HgNa₂ (No. 140)
functional: PBE
volume: 30.5 Å^3/atom

β-Sn (I41/amd)
functional: PBE
remark: without LO-TO splitting
ω_max(Γ): 122 cm-1
lab value: highest zone-centre phonon = 126.6 cm⁻¹ (β-Sn, Γ5 mode, zero-pressure value of fit to pressure data, Raman spectroscopy)

InAs, +2.4% biaxial strain parallel to (111), zero out-of-plane strain
functional: PW91
remark: doubtful: it includes the strain energy of another functional's geometry
strain energy: -6.167 meV atom⁻¹

V₂Pb₃Ge₄O₁₄ (No. 150)
functional: PBE+U
largest on-site spin moment: 1.860 μB

W2Mo (Fmmm), +1.5% uniaxial strain along [010]
functional: PBEsol
remark: doubtful
strain energy: 4.198 meV atom⁻¹

MoTaZr₂C₄ (No. 12)
functional: r2SCAN
unit cell dimension a: 10.70 Å
lattice parameter b: 3.211 Å
unit-cell edge length c: 5.568 Å
ρ_calc: 8.939 g/cm^3
average nearest-neighbor distance: 2.250 Å
β (conventional cell): 99.90 degrees

NaH (No. 225), -1% (001) biaxial strain
functional: LDA
lowest optical-branch frequency at the BZ center (negative for an imaginary mode): 531.5 cm-1
mean clamped-ion dielectric constant: 3.341

TaNa₃O₈ (No. 121)
functional: r2SCAN
ρ_calc: 4.301 g/cm^3
average nearest-neighbor distance: 1.763 Å
unit cell dimension a: 6.158 Å
unit-cell edge length c: 7.695 Å
average Na-site bond length (first coordination sphere): 2.678 Å

MoNbTiN₃ (No. 44)
functional: PBE
ρ_calc: 7.562 g/cm^3
average nearest-neighbor distance: 2.120 Å
unit cell dimension a: 3.021 Å
lattice parameter b: 4.324 Å
unit-cell edge length c: 9.371 Å
⟨dNN⟩ (Mo site, 6-fold coordination): 2.204 Å

BiRuLa2O6 (R3), at 2.5 GPa
functional: vdW-DF-C09
electronic density of states near the Fermi level (within about 0.2 eV): 0.355 states/eV per atom
spin polarization near EF: -91.50 %
largest on-site spin moment: 0.730 μB

ordered In₀.₆Ga₀.₄P₀.₄As₀.₆ (No. 160), under an applied pressure of 3 GPa
functional: GFN1-xTB (tight binding)
volume: 24.2 Å^3/atom

PtTi₆ZrSi₈ (No. 6)
functional: PBEsol
volume: 14.9 Å^3/atom

SnSiCS, atomically thin sheet
functional: WC
remark: doubtful
IP: 4.34 eV

CuCdS₂ (No. 156)
functional: PET-MAD-S 1.6 (machine-learned potential)
heat of formation: -0.48 eV/atom

Cd (No. 225)
functional: r2SCAN
electronic density of states near the Fermi level (within about 0.2 eV): 0.351 states/eV per atom
single-crystal elastic constant C11: 79.19 GPa
single-crystal elastic constant C12: 41.04 GPa
single-crystal elastic constant C44: -4.52 GPa

Ca2Zn3Se2Te3 (R3m)
functional: PBEsol+U
orientationally averaged effective hole mass (harmonic average): 0.455 m0